Computed values

* Sc6GaSi [P-6m2]: TM calculated bandgap 0.00 eV